First-principles data

- pentatungsten trisilicide [I4/mcm], W₅Si₃-type phase, under pure shear stress on (110) along [001]: DFT (r2SCAN) separation of the tungsten–silicon neighbours most extended by the load when sheared to 17.5% strain 2.874 angstrom, separation of the tungsten–silicon neighbours most extended by the load when sheared to 21% strain 2.968 angstrom, separation of the tungsten–silicon neighbours most extended by the load when sheared to 24.5% strain 3.070 angstrom, separation of the tungsten–silicon neighbours most extended by the load when sheared to 25.5% strain 3.108 angstrom, separation of the tungsten–silicon neighbours most extended by the load when sheared to 26.2% strain 3.136 angstrom, separation of the tungsten–silicon neighbours most extended by the load when sheared to 27.1% strain 3.181 angstrom